formula; space group; case; theory; remark; result
YNi2Ga; R-3m; -; HSE06; doubtful: it includes the strain energy of another functional's geometry; formation energy from the elements -0.57 eV atom⁻¹
Ti5WRu6; Immm; (001) surface, 19.4 Å film; LDA; -; work function φ 4.32 eV
lutetium fluoride; Pm-3m; neutral interstitial H atom (H(i)), calculated in a cell of 32 atoms; PBEsol; -; "net magnetic moment of the simulation cell (spin only) 1 μ_B; largest on-site spin moment 0.895 μ_B"
cadmium ferrite; I41/amd; neutral Cd vacancy (VCd), calculated in a cell of 28 atoms; BLYP; -; theoretical gap between the highest occupied and lowest unoccupied levels 0.000 eV
fluorite-type PtIn2; -; Cu incorporated on the In sublattice (CuIn), 1/16 substitution; PBEsol; doubtful; substitution energy 1.16 eV
LaCoH6; R-3m; Ba substituting for La, 1 in 4; DD-r²SCANH; -; "theoretical width of the largest electronic gap close to EF 1.742 eV; theoretical gap between the highest occupied and lowest unoccupied levels 0.000 eV; net magnetic moment of the simulation cell (spin only) 1 μ_B; largest on-site spin moment 0.387 μ_B"
ScNi5Al4; P4/mmm; (110) surface, 8.2 Å film; LDA (VWN); -; theoretical band gap Eg 0.00 eV
Sr3Mg2; P4/mbm; La incorporated on the Sr sublattice (LaSr) (14-fold site), 1/24 substitution; r²SCAN+SOC; -; density of states N(E) averaged over approximately EF ± 0.4 eV 1.018 states/eV per atom
PtPd8; I4/mmm; neutral B interstitial, 27-atom cell; r2SCAN; -; density of states N(E) averaged over approximately EF ± 0.4 eV 1.488 states/eV per atom
FeNi3P2; C2/c; -; r2SCAN; -; density of states N(E) averaged over approximately EF ± 0.4 eV 0.431 states/eV per atom
Be2La2O5; C2/c; neutral interstitial H atom (H(i)), supercell size: 36 atoms, reference: pure elements; r2SCAN; -; formation energy E_f 2.15 eV
BaAsF; C2/m; (0 1 0) surface, film 6.7 angstroms in thickness; rev-vdW-DF2; -; EA 2.35 eV